Simulation summary

SnGe3 (P1), neutral Sn vacancy (next to 1 Ge and 3 Sn), 24-atom cell, Sn-rich by PET-OMAD-S (machine-learned potential) → ΔE_f 0.78 eV
Ge2Si3 (Imm2), neutral missing Si atom (V_Si) (site 3 of 6), 30-atom cell, Ge-rich by MACE-MPA-0 (machine-learned potential) → ΔE_f 2.42 eV
In6N5P (P3m1), neutral missing N atom (V_N) (site 4 of 5), 36-atom cell, from the pure elements by DFT-PBEsol → ΔE_f 1.61 eV
trigonal GeSb4Te7, neutral interstitial Te (Te_i), 36-atom cell, from the pure elements by DFT-PBE → ΔE_f 1.34 eV